At the DFT (r2SCAN) level, a (11-20) slab of CoNi3Cu2 in P3m1 (4.9 Å film) shows a density of states within about 0.2 eV of the Fermi energy of 0.759 states/eV per atom, a spin polarization near the Fermi level of -58.85 % and a largest local spin magnetic moment μ_spin of 2.108 μ_B.
According to MACE-MPA-0 (machine-learned potential), BaSr3Pd4Te4 in C2 has a Voigt–Reuss–Hill shear modulus of 19.66 GPa, an aggregate Young's modulus Y (VRH) of 51.76 GPa, a highest Γ-point phonon frequency of the simulation cell of 159.6 cm^-1, a mixing energy relative to BaPdTe and SrPdTe in the I41md structure of 5.040 meV per atom, a polycrystalline Poisson's ratio ν (Hill average) of 0.316 and an aggregate compressional wave velocity VP of 3.379 km s⁻¹.